Relaxed structures from a DFT study of Mo on Si's site at the 30° Shockley partial in Si (Fd-3m)

They can include metastable forms and reference structures, such as a clean host or a free molecule. Learned potentials proposed many of the starting structures, and made any amorphous part.

The defect in the perfect supercell (MoSi575, charge -2), relaxed in r2SCAN with forces of up to 0.19 eV/Å left:
576
Lattice="20.0042 -18.8602 0 20.0042 18.8602 0 0 0 15.3993" pbc="T T T"
Si 20.005 -16.504 0
Si 22.227 -15.718 0.001
Si 15.56 -13.362 0.001
Si 22.229 -13.36 0.001
Si 17.782 -12.575 0
Si 24.451 -12.573 0
Si 11.113 -10.218 0
Si 17.784 -10.217 0.001
Si 24.456 -10.214 0
Si 13.336 -9.432 0
Si 20.006 -9.431 0
Si 13.337 -7.074 0
Si 20.006 -7.074 0
Si 26.665 -7.067 0.013
Si 8.89 -6.287 0
Si 15.559 -6.288 0
Si 22.228 -6.289 0
Si 8.891 -3.929 0
Si 15.56 -3.931 0
Si 22.231 -3.931 0
Si 4.442 -3.145 0.001
Si 11.114 -3.143 0
Si 17.783 -3.146 0
Si 24.455 -3.147 -0.001
Si 4.444 -0.787 0
Si 11.114 -0.786 0
Si 17.783 -0.788 0
Si 24.453 -0.789 0
Si 31.109 -0.78 0.014
Si 6.667 -0.001 0.001
Si 13.337 0.001 0
Si 20.006 -0.001 0
Si 26.677 -0.004 -0.001
Si 6.669 2.356 0
Si 13.336 2.359 0
Si 20.004 2.357 0
Si 26.673 2.354 0
Si 33.34 2.351 0
Si 8.891 3.145 0.001
Si 15.56 3.144 0
Si 22.227 3.142 0
Si 28.895 3.143 0
Si 35.562 3.141 0
Si 15.555 5.5 -0.001
Si 22.225 5.501 -0.001
Si 28.894 5.499 0
Si 11.114 6.297 0
Si 17.778 6.289 0
Si 24.448 6.286 0
Si 31.117 6.284 0
Si 24.448 8.644 0
Si 13.343 9.424 0.011
Si 19.999 9.431 0
Si 26.671 9.43 0
Si 13.351 11.777 0.024
Si 20.002 11.79 -0.001
Si 26.672 11.788 0
Si 15.566 12.568 0.012
Si 22.225 12.572 0.001
Si 22.224 14.93 0
Si 17.771 15.711 0
Si 20.002 18.858 0.001
Si 18.891 -15.72 1.925
Si 18.893 -13.362 1.926
Si 25.565 -13.358 1.925
Si 14.447 -12.575 1.925
Si 21.116 -12.575 1.926
Si 14.448 -10.218 1.925
Si 21.118 -10.217 1.926
Si 27.79 -10.211 1.922
Si 10.002 -9.431 1.925
Si 16.671 -9.432 1.925
Si 23.339 -9.431 1.925
Si 10.003 -7.073 1.924
Si 16.67 -7.074 1.925
Si 23.33 -7.072 1.931
Si 30.01 -7.068 1.916
Si 12.225 -6.288 1.924
Si 18.893 -6.289 1.925
Si 25.549 -6.289 1.93
Si 32.234 -6.291 1.929
Si 5.556 -3.929 1.925
Si 12.225 -3.93 1.925
Si 18.895 -3.932 1.925
Si 25.565 -3.931 1.927
Si 32.225 -3.934 1.917
Si 34.447 -3.152 1.918
Si 7.779 -3.144 1.926
Si 14.448 -3.144 1.925
Si 21.118 -3.146 1.925
Si 27.79 -3.149 1.917
Si 1.111 -0.788 1.925
Si 7.78 -0.786 1.925
Si 14.448 -0.787 1.925
Si 21.117 -0.788 1.925
Si 27.785 -0.79 1.927
Si 34.448 -0.794 1.922
Si 3.333 -0.001 1.926
Si 10.003 0 1.926
Si 16.672 -0.002 1.925
Si 23.341 -0.002 1.924
Si 30.003 0.012 1.93
Si 36.671 -0.006 1.923
Si 3.336 2.357 1.925
Si 10.003 2.358 1.925
Si 16.67 2.355 1.925
Si 23.339 2.356 1.924
Si 30.001 2.364 1.931
Si 36.673 2.352 1.925
Si 5.558 3.145 1.925
Si 12.226 3.145 1.926
Si 18.892 3.144 1.925
Si 25.562 3.142 1.924
Si 32.228 3.141 1.925
Si 12.226 5.501 1.923
Si 18.89 5.501 1.924
Si 25.56 5.5 1.924
Si 32.228 5.498 1.926
Si 7.783 6.291 1.923
Si 14.454 6.276 1.934
Si 21.113 6.287 1.924
Si 27.783 6.287 1.925
Si 14.448 8.625 1.926
Si 21.113 8.645 1.924
Si 27.783 8.644 1.925
Si 10.008 9.436 1.918
Si 16.666 9.433 1.925
Si 23.336 9.43 1.925
Si 16.687 11.793 1.926
Si 23.339 11.788 1.925
Si 18.904 12.571 1.934
Si 25.561 12.574 1.925
Si 18.892 14.929 1.923
Si 21.113 15.715 1.926
Si 20.004 -16.505 3.85
Si 24.452 -12.572 3.85
Si 24.453 -10.214 3.85
Si 26.676 -9.428 3.848
Si 13.335 -7.074 3.85
Si 26.674 -7.069 3.849
Si 8.893 -6.287 3.849
Si 15.557 -6.288 3.849
Si 28.901 -6.291 3.842
Si 8.892 -3.929 3.85
Si 15.559 -3.931 3.85
Si 28.898 -3.932 3.847
Si 35.557 -3.933 3.845
Si 17.782 -3.147 3.849
Si 24.451 -3.146 3.85
Si 31.123 -3.148 3.842
Si 17.783 -0.791 3.849
Si 31.113 -0.789 3.849
Si 37.783 -0.79 3.849
Si 20.005 -0.002 3.849
Si 26.674 -0.002 3.85
Si 33.338 -0.006 3.848
Si 20.004 2.356 3.849
Si 33.338 2.352 3.85
Si 8.893 3.146 3.85
Si 22.227 3.143 3.849
Si 35.561 3.139 3.85
Si 8.894 5.504 3.849
Si 22.226 5.5 3.849
Si 11.117 6.291 3.848
Si 24.449 6.287 3.849
Si 11.115 8.65 3.845
Si 17.778 8.646 3.848
Si 24.449 8.645 3.849
Si 13.339 9.433 3.845
Si 26.671 9.432 3.849
Si 26.675 11.789 3.849
Si 15.556 12.569 3.846
Si 17.778 15.711 3.849
Si 20.002 18.857 3.85
Si 22.227 -15.718 3.85
Si 15.558 -13.363 3.85
Si 22.229 -13.36 3.85
Si 17.781 -12.576 3.85
Si 11.113 -10.217 3.85
Si 17.782 -10.219 3.85
Si 13.336 -9.431 3.85
Si 20.004 -9.432 3.85
Si 19.999 -7.074 3.853
Si 22.219 -6.289 3.854
Si 22.228 -3.931 3.851
Si 4.446 -3.144 3.851
Si 11.114 -3.144 3.85
Si 4.447 -0.786 3.85
Si 11.115 -0.786 3.85
Si 24.45 -0.788 3.851
Si 6.669 0.001 3.851
Si 13.338 -0.001 3.851
Si 6.67 2.359 3.85
Si 13.337 2.356 3.85
Si 26.672 2.356 3.851
Si 15.563 3.135 3.854
Si 28.892 3.15 3.853
Si 15.561 5.49 3.854
Si 28.892 5.505 3.853
Si 17.781 6.287 3.851
Si 31.116 6.286 3.85
Si 20.003 9.43 3.851
Si 13.328 11.793 3.854
Si 20.014 11.788 3.855
Si 22.234 12.572 3.854
Si 22.228 14.93 3.85
Si 18.891 -15.72 5.775
Si 18.893 -13.362 5.775
Si 25.564 -13.358 5.775
Si 14.446 -12.576 5.775
Si 21.116 -12.575 5.775
Si 14.447 -10.219 5.775
Si 21.117 -10.217 5.775
Si 27.787 -10.211 5.775
Si 10.002 -9.43 5.775
Si 16.669 -9.432 5.775
Si 23.34 -9.43 5.775
Si 10.003 -7.073 5.775
Si 16.666 -7.075 5.775
Si 23.337 -7.072 5.775
Si 30.006 -7.067 5.774
Si 12.225 -6.288 5.775
Si 18.886 -6.289 5.775
Si 25.561 -6.289 5.775
Si 32.233 -6.291 5.774
Si 5.559 -3.929 5.775
Si 12.226 -3.931 5.775
Si 18.892 -3.932 5.775
Si 25.564 -3.93 5.775
Si 32.223 -3.931 5.774
Si 34.449 -3.15 5.775
Si 7.781 -3.143 5.775
Si 14.448 -3.146 5.775
Si 21.115 -3.145 5.775
Si 27.789 -3.149 5.775
Si 1.111 -0.788 5.775
Si 7.781 -0.785 5.775
Si 14.449 -0.789 5.775
Si 21.116 -0.788 5.775
Si 27.784 -0.789 5.774
Si 34.448 -0.792 5.775
Si 3.333 -0.001 5.775
Si 10.004 0.001 5.775
Si 16.674 -0.008 5.775
Si 23.338 -0.001 5.775
Si 30.007 -0.001 5.774
Si 36.671 -0.006 5.775
Si 16.674 2.346 5.775
Si 3.335 2.357 5.775
Si 10.004 2.359 5.775
Si 23.337 2.357 5.775
Si 30.003 2.357 5.775
Si 36.673 2.353 5.775
Si 5.558 3.145 5.775
Si 12.227 3.146 5.775
Si 18.894 3.141 5.775
Si 25.56 3.144 5.775
Si 32.227 3.14 5.775
Si 12.226 5.503 5.775
Si 18.893 5.5 5.775
Si 25.559 5.502 5.775
Si 32.227 5.498 5.775
Si 7.783 6.29 5.775
Si 14.45 6.287 5.775
Si 21.116 6.286 5.775
Si 27.78 6.293 5.775
Si 14.444 8.647 5.774
Si 21.115 8.644 5.775
Si 27.782 8.649 5.775
Si 10.007 9.434 5.774
Si 16.668 9.431 5.775
Si 23.339 9.43 5.775
Si 16.666 11.79 5.774
Si 23.349 11.788 5.775
Si 18.892 12.571 5.775
Si 25.568 12.574 5.775
Si 18.89 14.929 5.775
Si 21.113 15.714 5.775
Si 20.004 -16.505 7.7
Si 22.227 -15.718 7.7
Si 15.558 -13.363 7.7
Si 22.229 -13.36 7.7
Si 17.781 -12.576 7.7
Si 24.452 -12.572 7.7
Si 11.113 -10.217 7.7
Si 17.782 -10.219 7.7
Si 24.453 -10.214 7.7
Si 13.336 -9.431 7.7
Si 20.004 -9.432 7.7
Si 26.676 -9.428 7.702
Si 13.335 -7.074 7.701
Si 19.999 -7.074 7.697
Si 26.674 -7.069 7.7
Si 8.893 -6.287 7.701
Si 15.557 -6.289 7.701
Si 22.219 -6.289 7.696
Si 28.9 -6.291 7.707
Si 8.892 -3.93 7.701
Si 15.559 -3.931 7.701
Si 22.227 -3.931 7.699
Si 28.898 -3.932 7.702
Si 35.557 -3.933 7.704
Si 4.445 -3.144 7.7
Si 11.114 -3.144 7.7
Si 17.783 -3.147 7.701
Si 24.451 -3.146 7.7
Si 31.123 -3.148 7.707
Si 4.446 -0.786 7.7
Si 11.115 -0.786 7.7
Si 17.784 -0.791 7.701
Si 24.45 -0.788 7.699
Si 31.113 -0.789 7.7
Si 37.783 -0.791 7.701
Si 6.669 0.001 7.7
Si 13.338 -0.001 7.7
Si 20.005 -0.002 7.7
Si 26.674 -0.002 7.7
Si 33.338 -0.006 7.702
Si 6.67 2.359 7.7
Si 13.337 2.356 7.7
Si 20.004 2.356 7.7
Si 26.671 2.357 7.698
Si 33.338 2.352 7.7
Si 8.893 3.146 7.7
Si 15.563 3.135 7.696
Si 22.227 3.143 7.7
Si 28.892 3.15 7.696
Si 35.561 3.139 7.7
Si 8.894 5.504 7.701
Si 15.561 5.49 7.695
Si 22.226 5.5 7.7
Si 28.892 5.505 7.697
Si 11.117 6.291 7.701
Si 17.781 6.287 7.699
Si 24.449 6.287 7.7
Si 31.117 6.286 7.7
Si 11.115 8.65 7.704
Si 17.778 8.646 7.701
Si 24.449 8.644 7.7
Si 13.339 9.433 7.703
Si 20.003 9.43 7.699
Si 26.671 9.432 7.701
Si 13.328 11.793 7.694
Si 20.014 11.788 7.695
Si 26.675 11.789 7.702
Si 15.556 12.569 7.703
Si 22.234 12.572 7.696
Si 22.228 14.93 7.7
Si 17.778 15.711 7.701
Si 20.002 18.857 7.7
Si 18.891 -15.72 9.625
Si 18.893 -13.362 9.625
Si 25.565 -13.358 9.626
Si 14.447 -12.575 9.625
Si 21.116 -12.575 9.625
Si 14.448 -10.218 9.625
Si 21.118 -10.217 9.624
Si 27.79 -10.211 9.628
Si 10.002 -9.431 9.625
Si 16.671 -9.432 9.625
Si 23.339 -9.431 9.625
Si 10.003 -7.073 9.626
Si 16.67 -7.074 9.625
Si 23.331 -7.072 9.618
Si 30.009 -7.068 9.632
Si 12.225 -6.288 9.626
Si 18.893 -6.29 9.626
Si 25.549 -6.29 9.62
Si 32.234 -6.291 9.619
Si 5.556 -3.929 9.625
Si 12.225 -3.93 9.626
Si 18.895 -3.932 9.626
Si 25.565 -3.931 9.622
Si 32.225 -3.935 9.632
Si 34.447 -3.152 9.631
Si 7.779 -3.144 9.625
Si 14.448 -3.144 9.626
Si 21.118 -3.146 9.625
Si 27.79 -3.149 9.632
Si 1.111 -0.788 9.625
Si 7.78 -0.786 9.625
Si 14.448 -0.787 9.625
Si 21.117 -0.788 9.625
Si 27.785 -0.79 9.622
Si 34.448 -0.794 9.628
Si 3.333 -0.001 9.625
Si 10.003 0 9.625
Si 16.672 -0.002 9.625
Si 23.341 -0.002 9.625
Si 30.004 0.011 9.62
Si 36.671 -0.006 9.627
Si 3.336 2.357 9.625
Si 10.003 2.358 9.625
Si 16.67 2.355 9.625
Si 23.339 2.356 9.625
Si 30.002 2.364 9.619
Si 36.673 2.352 9.625
Si 5.558 3.145 9.625
Si 12.226 3.145 9.624
Si 18.892 3.144 9.625
Si 25.562 3.142 9.625
Si 32.228 3.141 9.625
Si 12.226 5.501 9.627
Si 18.89 5.501 9.625
Si 25.56 5.5 9.625
Si 32.229 5.498 9.624
Si 7.783 6.291 9.627
Si 14.454 6.276 9.616
Si 21.114 6.287 9.625
Si 27.783 6.287 9.625
Si 14.447 8.626 9.623
Si 21.113 8.645 9.625
Si 27.783 8.644 9.625
Si 10.008 9.436 9.631
Si 16.665 9.433 9.624
Si 23.336 9.43 9.625
Si 16.687 11.793 9.623
Si 23.339 11.788 9.625
Si 18.904 12.57 9.616
Si 25.561 12.574 9.625
Si 18.892 14.929 9.627
Si 21.113 15.715 9.624
Si 22.227 -15.718 11.55
Si 15.56 -13.362 11.549
Si 22.23 -13.36 11.549
Si 17.784 -10.217 11.55
Si 24.456 -10.214 11.55
Si 26.664 -7.067 11.536
Si 22.228 -6.289 11.55
Si 22.231 -3.931 11.549
Si 4.442 -3.145 11.55
Si 17.783 -0.788 11.55
Si 24.453 -0.789 11.549
Si 31.109 -0.781 11.536
Si 6.667 -0.001 11.55
Si 13.337 0.001 11.55
Si 20.006 -0.001 11.55
Si 26.677 -0.004 11.55
Si 20.004 2.357 11.55
Si 26.673 2.354 11.549
Si 33.34 2.351 11.549
Si 8.891 3.145 11.55
Si 15.56 3.144 11.549
Si 22.227 3.143 11.55
Si 28.895 3.142 11.55
Si 22.225 5.501 11.55
Si 28.894 5.499 11.55
Si 11.115 6.297 11.549
Si 17.778 6.289 11.549
Si 24.448 6.286 11.55
Si 24.448 8.644 11.55
Si 13.342 9.424 11.538
Si 19.999 9.431 11.549
Si 26.671 9.43 11.55
Si 13.35 11.777 11.524
Si 15.565 12.568 11.538
Si 22.225 12.572 11.549
Si 17.771 15.711 11.549
Si 20.002 18.858 11.549
Si 20.005 -16.505 11.55
Si 17.782 -12.575 11.55
Si 24.451 -12.573 11.55
Si 11.113 -10.218 11.55
Si 13.336 -9.432 11.55
Si 20.006 -9.431 11.55
Si 26.677 -9.427 11.553
Si 13.337 -7.074 11.55
Si 20.006 -7.074 11.55
Si 8.89 -6.287 11.55
Si 15.559 -6.288 11.55
Si 28.883 -6.292 11.552
Si 8.891 -3.929 11.55
Si 15.56 -3.931 11.55
Si 28.903 -3.936 11.551
Si 35.557 -3.935 11.555
Si 11.113 -3.143 11.55
Si 17.783 -3.146 11.55
Si 24.455 -3.147 11.55
Si 31.119 -3.132 11.552
Si 4.444 -0.787 11.55
Si 11.114 -0.786 11.55
Si 37.785 -0.79 11.552
Si 33.338 -0.006 11.553
Si 6.669 2.356 11.55
Si 13.336 2.359 11.55
Si 35.562 3.141 11.55
Si 8.894 5.501 11.552
Si 15.556 5.5 11.55
Si 31.117 6.284 11.55
Si 17.774 8.648 11.551
Si 11.116 8.651 11.555
Si 20.002 11.79 11.55
Si 26.672 11.788 11.55
Si 22.224 14.93 11.55
Si 18.897 -15.711 13.475
Si 18.898 -13.356 13.475
Si 25.557 -13.369 13.475
Si 14.447 -12.576 13.475
Si 21.12 -12.571 13.475
Si 14.448 -10.219 13.475
Si 21.122 -10.214 13.475
Si 27.784 -10.234 13.474
Si 10.002 -9.431 13.475
Si 16.671 -9.432 13.475
Si 23.344 -9.428 13.475
Si 29.994 -9.433 13.474
Si 10.002 -7.073 13.475
Si 16.671 -7.074 13.475
Si 23.345 -7.071 13.475
Si 29.986 -7.08 13.474
Si 12.225 -6.288 13.475
Si 18.894 -6.289 13.475
Si 25.567 -6.29 13.474
Mo 32.238 -6.292 13.474
Si 5.556 -3.929 13.475
Si 12.225 -3.93 13.475
Si 18.895 -3.931 13.475
Si 25.57 -3.932 13.474
Si 32.228 -3.907 13.475
Si 27.793 -3.15 13.474
Si 7.778 -3.143 13.475
Si 14.448 -3.144 13.475
Si 21.119 -3.146 13.475
Si 34.45 -3.132 13.474
Si 1.108 -0.791 13.475
Si 7.78 -0.786 13.475
Si 14.448 -0.786 13.475
Si 21.118 -0.788 13.474
Si 27.789 -0.793 13.474
Si 34.468 -0.781 13.474
Si 3.329 -0.005 13.475
Si 10.002 0.002 13.475
Si 16.672 -0.001 13.475
Si 23.341 -0.003 13.474
Si 30.011 -0.005 13.474
Si 36.679 0.011 13.475
Si 3.331 2.351 13.475
Si 10.003 2.359 13.475
Si 16.67 2.356 13.475
Si 23.339 2.355 13.474
Si 30.006 2.352 13.474
Si 36.682 2.363 13.475
Si 5.551 3.136 13.475
Si 12.225 3.15 13.475
Si 18.892 3.144 13.474
Si 25.562 3.141 13.474
Si 32.229 3.139 13.475
Si 12.225 5.507 13.474
Si 18.889 5.502 13.474
Si 25.56 5.499 13.474
Si 32.229 5.496 13.475
Si 7.77 6.277 13.475
Si 14.447 6.296 13.474
Si 21.113 6.288 13.474
Si 27.783 6.287 13.475
Si 21.112 8.646 13.474
Si 27.782 8.644 13.475
Si 14.44 8.65 13.474
Si 16.661 9.435 13.474
Si 23.335 9.43 13.474
Si 16.66 11.791 13.474
Si 23.337 11.788 13.475
Si 18.881 12.568 13.474
Si 25.56 12.573 13.475
Si 18.885 14.927 13.474
Si 21.107 15.712 13.475
Si 26.677 -9.427 15.396
Si 28.884 -6.292 15.396
Si 28.903 -3.935 15.398
Si 35.557 -3.935 15.393
Si 31.119 -3.131 15.397
Si 37.785 -0.79 15.397
Si 33.338 -0.006 15.396
Si 8.894 5.501 15.398
Si 17.774 8.648 15.397
Si 11.116 8.651 15.393
